## MgZn2In2Se6 [No. 1]
DFT-r2SCAN results
volume: 26.5 Å³/atom

## Cu4AlGaS6 [No. 8]
DFT-PBEsol results
calculated band gap: 0.00 eV

## platinum monoboride [No. 139]
DFT-PBEsol results
remark: without LO-TO splitting
top optical phonon: 965 cm-1

## TaRe3 [No. 10]
PET-MAD-S 1.6 (machine-learned potential) results
energy of formation: -0.05 eV/atom

## NaRhSe2 [No. 164]
DFT-PBEsol results
calculated smallest direct gap: 0.721 eV

## Fr2Cs3NaH6 [No. 8]
HISS results
lowest optical phonon at the zone centre (negative if imaginary): -123.6 cm⁻¹

## CdHe2HfF6 [Fm-3m]
SevenNet-l3i5 (machine-learned potential) results
remark: without LO-TO splitting
top optical phonon: 616 cm-1

## SnPt2S2Te2Se2 [No. 8]
rMS-RPBEl results
remark: doubtful: it includes the strain energy of another functional's geometry
energy of formation: -0.32 eV/atom